Computed values

At the DFT-HSE06 level, a (010) slab of WVO4 (Pbcn, #60) (t_film = 11.0 Å) (remark: not the ground state) shows a magnetization M of 0.50 μB per atom.